Crystal & System & Functional & Density of states within about 0.2 eV of the Fermi level [states/eV per atom] \\
\hline
TiPdP & (001) film, about 11 Å thick (on the ordered crystal's own axes) & optB86b-vdW & 0.936 \\